First-principles data

| Formula | System | Functional | Remark | Segregation energy from a substitutional site in bulk IrAl (negative if bound) [eV] |
|---|---|---|---|---|
| Cl substituting for Al at the Σ3 (112)[1-10] symmetric tilt grain boundary in CsCl-type IrAl | substituting on the most open Al site, one solute atom per 0.88 nm² | DFT-r2SCAN | not checked against measurements | -0.42 |
| S substituting for Al at the coincidence interface of IrAl(110) with Ta-terminated WC-type TaN(0001) | substituting on the most open Al site, one solute atom per 1.14 nm², matched at 9:16 surface cells, rotated by 5.9°, TaN strained by -0.4% and -4.2% | DFT-r2SCAN | not checked against measurements; an idealized interface, with no sites tried inside the TaN | -2.17 |
| Cu on the Al site at the coincidence interface between IrAl(110) and O-terminated α-quartz SiO2(0001) | on the most loosely packed Al site, 1.27 nm²/solute, 10:6 matched surface cells, rotated 0°, SiO2 strained by 1.4%/-0.6% | DFT-r2SCAN | not checked against measurements; an idealized interface, with no sites tried inside the SiO2; the partner has distorted; the host has moments that may be an artifact | 0.84 |